KDyF4 in P4/mmm by r²SCAN → maximum directional lattice thermal conductivity at room temperature from the Boltzmann transport equation with r2SCAN 6.49 W/mK
Ba2WO5 in Pnma by r²SCAN → maximum directional lattice thermal conductivity at room temperature from the Boltzmann transport equation with r2SCAN 2.27 W/mK
Be2GeO4 in I-42d, #122, temperature: 300 by r²SCAN → maximum directional lattice thermal conductivity at room temperature from the Boltzmann transport equation with r2SCAN 49.61 W/mK, average lattice thermal conductivity κL at room temperature without isotope scattering (Boltzmann transport equation, r2SCAN) 53.40 W/mK, relative weight of four-phonon processes in the scattering of heat-conducting phonons at room temperature (r2SCAN Boltzmann transport) 2.0 %, phonon mean-free-path at a normalised accumulated thermal conductivity of 0.5 at room temperature (Peierls–Boltzmann equation, r²SCAN) 122.2 nm, phononic thermal conductivity κph parallel to the crystallographic a axis at room temperature from the BTE at the r2SCAN level 49.61 W/mK, BTE-calculated b-direction phonon thermal conductivity κph at room temperature in r2SCAN 49.61 W/mK
LaRh3O6 in C2/m, #12, temperature: 300 by r²SCAN → maximum directional lattice thermal conductivity at room temperature from the Boltzmann transport equation with r2SCAN 32.32 W/mK, average lattice thermal conductivity κL at room temperature without isotope scattering (Boltzmann transport equation, r2SCAN) 20.70 W/mK, relative weight of four-phonon processes in the scattering of heat-conducting phonons at room temperature (r2SCAN Boltzmann transport) 3.7 %, phonon mean-free-path at a normalised accumulated thermal conductivity of 0.5 at room temperature (Peierls–Boltzmann equation, r²SCAN) 30.4 nm, phononic thermal conductivity κph parallel to the crystallographic a axis at room temperature from the BTE at the r2SCAN level 32.31 W/mK, BTE-calculated b-direction phonon thermal conductivity κph at room temperature in r2SCAN 22.89 W/mK